First-principles data

(101) face of alpha-cristobalite SiO2 carrying 4.9 hydroxyls per square nanometre as single silanols, N atom (in C2H7GaN; bonded to 2 H and Ga; accepting an H bond from O) of the adsorbed product of the step O-GaEt2* + NH3 → O-GaEt(NH2)* + C2H6 (earlier: GaEt3 binds at O-H and loses Et as C2H6), adsorbed at an areal density of 0.61/nm² | PBEsol ΔSCF on r2SCAN+rVV10 geometries (remark: its lab check passed, but had no case like this; the product may have lower forms) | core-level N 1s binding energy (from the vacuum level of the adsorbate-free surface, calibrated to one measured line): 404.42 eV
gaseous ZnEt, name: ethylzinc | binary-encounter-Bethe (BEB) theory on G0W0 levels//ωB97X-D3(BJ) (remark: this method missed its lab check) | peak total electron-impact ionization cross section: 9.78 Å²
reaction Cu(CF3C(O)CC(CF3)O)(cod)* → Cu(cod)* + CF3C(O)CC(CF3)O* on Cu(111), cod: 1,5-cyclooctadiene | harmonic transition-state theory on RPBE//rev-vdW-DF2 (remark: a lower minimum than the products' lies just after the saddle; no saddle, as the path falls straight to the products) | log10 of the backward rate constant in s⁻¹ (300 °C, per site at unit coverages): 7.4
gaseous SiCl3(OiPr), name: trichloro(isopropoxy)silane | CCSD(T)//ωB97X-D3(BJ) (remark: not checked against measurements) | vertical ionization energy: 11.09 eV | adiabatic ionization energy: 10.28 eV | adiabatic electron affinity: 0.26 eV | anion vertical detachment energy: 2.49 eV
F-terminated m-HfO2(-111) (18.3 F nm⁻²), surface Hf atom (bonded to 3 O and 4 F, and to S of the adsorbate; 2.1 Å below the adsorbate-free surface's top heavy atom) beside intact adsorbed H2S, adsorbed at an areal density of 0.76/nm² | PBEsol ΔSCF on r2SCAN+rVV10 geometries (remark: its lab check passed, but had no case like this; the surface is metastable, as it has a lower form; its calibration, in a metal, may not carry over; a bond of the surface opens; less sure for a transition metal in a compound) | core-level Hf 4f7/2 binding energy (from the vacuum level of the adsorbate-free surface, calibrated to one measured line): 24.21 eV
O_i near the Al2O3/GaN(0001) interface, 0.0 Å into the GaN from interface 2, the N face, (000-1), of GaN against Al2O3, bonded to 3 Ga at charge +2, bonded to 3 Al at charge -2 | HISS (remark: one site in one model; includes a wider rearrangement of the stack; the defect moves or rebonds away from this site; its depth differs with its charge; the same calculation in HSE06 missed its lab check) | transition level above valence band of GaN (+2/0): 1.74 eV
MoS2, recoil event initiated on the molybdenum sublattice, 2H, bonded to 6 S, 150-atom periodic cell, 0 K, lattice optimised with r2SCAN+rVV10, four-index PKA direction [0.69 0.31 -1 -0.51], 31° from the closest bond, path 1.2 Å from the S atom lying 2.1 Å ahead, E_R = 22.6 eV (single run) | r2SCAN molecular dynamics | kinetic energy of the struck atom (at 67.83 fs): 3.93 eV | kinetic energy of the struck atom (at 101.31 fs): 2.72 eV | kinetic energy of the struck atom (at 152.15 fs): 0.27 eV | kinetic energy of the struck atom (at 228.12 fs): 0.79 eV | kinetic energy of the struck atom (at 339.46 fs): 0.30 eV | kinetic energy of the struck atom (at 509.32 fs): 0.20 eV
bare Pt(111) surface, C atom (in C5H5Co; bonded to H, 2 C and Co; one of 5 alike) of the adsorbed product of the step Co(C5H5)(CO)* → Co(C5H5)* + CO* (earlier: CoCp(CO)2 dissociates at its bond to CO), adsorbed at an areal density of 0.94/nm² | PBEsol ΔSCF on r2SCAN+rVV10 geometries (remark: not checked against measurements; the program warned about the relaxation's electronic state; the product may have lower forms) | core-level C 1s binding-energy shift (relative to C bonded to H, 2 C and Co in gaseous CoCp(CO)2, after adding the adsorbate-free surface's work function): -1.19 eV